Calculated properties

We ran r2SCAN+rVV10 on CaAl2Cl8 in I41/acd and found that its effective mass of electrons is 0.49 m₀. We ran r2SCAN+rVV10 on CH3Cl in Cmc21 and found that its effective mass of electrons is 0.94 m₀. We ran r2SCAN+rVV10 on C13H8N4O in P-1 and found that its effective mass of electrons is 2.50 m₀. When RbK(OH)Br in P21/m is calculated with r2SCAN+rVV10, the effective mass of electrons is 0.42 m₀. We ran r2SCAN+rVV10 on C10H8N6O4Tl2 in P21/c, #14 and found that its effective mass of electrons is 5.70 m₀. When Sr2PrSbO6 in P21/c is calculated with r2SCAN, the effective mass of electrons is 0.60 m₀. We ran r2SCAN+rVV10 on hydrogen fluoride in Cmcm, #63 and found that its effective mass of electrons is 0.59 m₀. When rubidium copper palladium selenide (RbCuPdSe5) in P21/m, #11 is calculated with r2SCAN, the effective mass of electrons is 1.50 m₀.